Calculated properties

niobium(IV) bromide in C2/m, CB electrons / r²SCAN+SOC (remark: The undoped crystal's own electrons and holes change the coefficient by 10 μV/K or more up to 10¹⁸ per cm³ at 900 K, and the second set's often at heavier doping and lower temperature too. Those values hang on the gap, and on giving electrons and holes the same relaxation time. r2SCAN usually makes a gap too narrow. HSE06 gives these bands a gap of 1.75 eV) / S (600 K, doping 1e+18 cm⁻³) -683 μV/K / S (600 K, doping 1e+19 cm⁻³) -485 μV/K / S (600 K, doping 1e+20 cm⁻³) -290 μV/K / S (600 K, doping 1e+21 cm⁻³) -109 μV/K
SrCaMgAsP in Cmc21, hole-type charge carriers / r²SCAN+SOC / S (600 K, doping 1e+18 cm⁻³) 578 μV/K / S (600 K, doping 1e+19 cm⁻³) 382 μV/K / S (600 K, doping 1e+20 cm⁻³) 206 μV/K / S (600 K, doping 1e+21 cm⁻³) 84 μV/K